| Formula | Symmetry | System | Method | Remark | Result |
|---|---|---|---|---|---|
| B8 aluminium phosphide | - | substitutional Nb impurity at the Al site, 1/24 substitution | SOGGA | - | electronic DOS in a window of about ±0.4 eV centered on the Fermi energy 0.235 states/eV per atom |
| Ta5Mo4Pt | P4/mmm | (101) surface, 12.6 Å film | r2SCAN+SOC | doubtful: the cells may differ in a second way, such as a distortion that only some of them made, so their differences needn't come from the stated change | electronic DOS in a window of about ±0.2 eV centered on the Fermi energy 0.681 states/eV per atom |
| Al1 In2 Pt2 | Cm, #8 | - | r²SCAN | - | density 11.37 g cm⁻³; average nearest-neighbor distance 2.626 Å; average distance from In to its 6 nearest neighbors 2.775 Å; average distance from Al to its 6 nearest neighbors 2.794 Å |
| Au1 Ba4 Rh2 Zn1 | P-6m2, #187 | neutral Zn on the Au site, 32-atom supercell | HSE12s | - | electronic DOS in a window of about ±0.4 eV centered on the Fermi energy 0.629 states/eV per atom |
| Cr1 Mo7 N8 | P3m1, #156 | substitutional W impurity at the Mo site (site 3 of 3), 1/14 substitution | LDA | doubtful: it includes the strain energy of another functional's geometry | energy of substitution 0.3 eV |
| Ge1 Pt1 Te1 | Pca21, #29 | - | r2SCAN-L | doubtful: the gap is so narrow that the bands may be crossed or inverted | computed band gap 0.1 eV |
| Mg1 O3 Pt1 | R3c, #161 | substitutional Cu impurity at the Mg site, 1/8 substitution | r²SCAN | - | a-axis lattice constant 5.155 Å; unit-cell edge length c 13.73 Å; mean dopant–neighbour distance over the 6 closest atoms 2.073 Å; relative change in volume per atom 0.080 % |
| La5PSe4 | I4/mmm | (100) surface, 8.5 Å film | HSE06 | - | computed band gap 0.0 eV |